DFT results

## low-cristobalite SiO2(101) carrying 4.9 single (Q³) SiOH groups per 100 Å², reaction O-SiCl3* + OH → O-SiCl2(OH)* + Cl (ligand's substitution by a radical; following O-H* + SiCl4 → O-SiCl3* + HCl; the grafted Si is bonded to one O of the surface), 1.63 nm² cell
transition-state theory on HSE06-D3(BJ)//r²SCAN+rVV10 with a ωB97M-V cluster correction results
remark: not checked against measurements; a barrierless path may exist; a lower path may exist
log10 of the rate of crossing the barrier in s⁻¹ (from the gas at 1 Torr, per free site, 100 °C): 1.4
log10 of the rate of crossing the barrier in s⁻¹ (from the gas at 1 Torr, per free site, 200 °C): 1.7
log10 of the rate of crossing the barrier in s⁻¹ (from the gas at 1 Torr, per free site, 300 °C): 1.9
log10 of the rate of crossing the barrier in s⁻¹ (from the gas at 1 Torr, per free site, 400 °C): 2.1

## β-Si3N4, O_i-O_i complex, net spin 0 μB at charge -2 and 1 μB at charge -3, in a metastable form at charge -2
HSE results
remark: a lower electronic state was found; one charge is never the lowest (negative U); the pair isn't bound at some charges; such values missed their lab check
relaxation energy (charge -2, from the geometry of charge -3): 2.43 eV
Huang Rhys factor (charge -2, from the geometry of charge -3): 38
effective phonon energy (charge -2, along the -2/-3 configuration coordinate): 61 meV
effective phonon energy (charge -3, along the -2/-3 configuration coordinate): 40 meV

## reaction Ir(MeCp)(chd)* → Ir(cyclo[CH2CHCHCHCHCH])(MeCp)* + H* on Ir(211) precovered with 7.7 CO per nm², 1.82 nm² cell, chd: 1,3-cyclohexadiene
optB88-vdW//rev-vdW-DF2 results
remark: the same calculation in rev-vdW-DF2 missed its lab check on clean surfaces' barriers; an adsorbate's ring lies on the surface, and has nearly left its metal
activation barrier from the adsorbed reactant: 0.07 eV

## Mo(110) with one atom added on the surface, added Mo atom (originally bonded to 4 Mo) carrying 3 hfac, 1.75 nm² cell
r²SCAN+rVV10 results
remark: a state may be metastable; crowded by its periodic images
number of the Mo atom's remaining bonds to the surface: 4

## amorphous Ga-Zn oxide (Ga:Zn = 2:1), O atom (neighbours Ga at 1.83 Å (which has 4 O), Ga at 1.85 Å (4 O), Zn at 1.97 Å (4 O); 3.06 Å from the defect) at an O vacancy (charge +2; the missing O was bonded to 3 Ga; nearest metals Ga at 2.7 Å, Ga at 2.7 Å, Ga at 3.3 Å, Zn at 3.3 Å and Ga at 3.3 Å)
r²SCAN results
remark: such values missed their lab check; a learned potential made the glass
quadrupole coupling C_Q of ¹⁷O: 5.72 MHz
field-gradient asymmetry η: 0.61

## Si–O bond cleavage in the borosilicate glass cluster model Si(OH)3–OB(OH)3⁻ by aqueous H2F3⁻, 3 further explicit waters, etchant at 1 mol/L, associative path
ωB97M-V/SMD//B3LYP-D4 results
remark: this method missed its lab check; continuum solvation is poor at so high a charge
electronic energy of the reactant complex relative to the separated reactants: -81.4 kJ/mol
electronic energy of the first transition state relative to the separated reactants (Si-F forms): -47.6 kJ/mol
electronic energy of the first intermediate relative to the separated reactants (adduct): -54.8 kJ/mol
electronic energy of the second transition state relative to the separated reactants (H transfer): -48.8 kJ/mol
electronic energy of the second intermediate relative to the separated reactants (adduct): -79.4 kJ/mol
electronic energy of the third transition state relative to the separated reactants (Si-O breaks): -74.8 kJ/mol

## amorphous mixed oxide of indium, gallium and zinc in the atomic proportions 2:1:1, O atom (bonded to 3 In and 1 Ga; 3.75 Å from the defect) at an O vacancy (charge +2; the missing O was bonded to 2 In and 1 Ga; nearest metals In at 2.0 Å, In at 2.3 Å, Ga at 2.5 Å, In at 3.1 Å and In at 3.4 Å)
HSE06 on r²SCAN geometries results
remark: such values missed their lab check; a learned potential made the glass; includes a lasting rearrangement of the glass
quadrupole coupling C_Q of ¹⁷O: 1.80 MHz

## diamond-cubic Ge, point defect Cu_Ge, at the measured lattice, charge 0, spin 1/2, about Cs symmetry, nucleus: Ge with 4 Ge at 2.45 to 2.47 Å, 6.12 Å from the atom with the most spin, mean of 4 alike
DD-PBE0 on HSE06 geometries results
remark: probably depends on the cell's size; sensitive to the k-mesh
net spin on the atom (in its Voronoi cell): 0.015 electrons

## hydroxylated monoclinic HfO2 (001) surface with a bridging-OH density of 7.6 nm⁻², one impact of a neutral 25 eV Ar atom, incident along the normal, aimed at a point 0.1 Å from the highest Hf atom, on a line that passes 1.83 Å from O at the top and 1.78 Å from O 0.3 Å below the top, slab at 0 K
PBEsol on r²SCAN geometries results
remark: not checked against measurements; one trajectory, not a mean; too near zero to tell its sign
lasting energy change (of the relaxed slab and whatever left it, at rest, over the untouched slab and the free projectile): 0.05 eV

## interstitial Cl in amorphous InGaZnO4 of low density (5.24 g/cm³)
r²SCAN results
remark: a learned potential made the glass; not checked against measurements; a lower hop is often missed; one hop doesn't show how mobile it is
standard deviation over sites of the lowest single-hop barrier (charge -1, Cl moves to another place): 0.32 eV

## hydroxylated bixbyite Y2O3(111) with a bridging OH coverage of 3.1 per nm², in which 2.1 OH per nm² have been replaced by Br, 1.94 nm² cell
RPBE//r²SCAN+rVV10 results
shift of the vacuum level from the unmodified surface (against the potential deep in the slab): 1.38 eV

## TaN (P-62m), point defect Li_i
optB86b-vdW on r²SCAN geometries results
remark: not checked against measurements; may not be converged with the cell's size
solution energy (against bulk Li): 4.65 eV

## α-Al2O3 (R-3c), point defect In_Al, net spin 1 μB at charge +1 and 0 μB at charge 0
HSE results
mass-weighted displacement ΔQ between the charge states (+1/0): 1.48 amu^½ Å
largest displacement of an atom between the charge states (+1/0): 0.17 Å

## AlN(10-10), with one OH on each top Al and one H on each top N, band of the Al-O stretch of OH bonded to Al (2 modes per cell) at the reacting site after the step O-H* + HfCl4 → O-HfCl3* + HCl, 0.9 nm² cell
r²SCAN+rVV10 results
remark: the product may have lower forms
harmonic wavenumber of the band's lowest mode: 800 cm-1
harmonic wavenumber of the band's highest mode: 825 cm-1

## Zn replacing Si near the interface of an amorphous SiO2 layer on amorphous InGaZnO4, 1.0 Å into the amorphous SiO2 from interface 1, at a site bonded to 4 O, Fermi level at the VBM of amorphous InGaZnO4, against hcp Zn and Si
r²SCAN results
remark: one site in one model; not converged with the cell's size; not checked against measurements
formation energy (charge 0): 8.61 eV
formation energy (charge -2): 9.37 eV

## Al8SbAs7 (F-43m), interstitial Pd, an ordered alloy, in the growth that favours it most, with chemical potentials relative to the elements of -1.31 eV for Pd
r²SCAN with HSE06 band edges results
remark: a lower state may be missing; not checked against measurements
formation energy with Fermi level at valence band top (charge +1): 1.80 eV
formation energy with Fermi level at valence band top (charge 0): 2.10 eV
formation energy with Fermi level in mid gap: 2.10 eV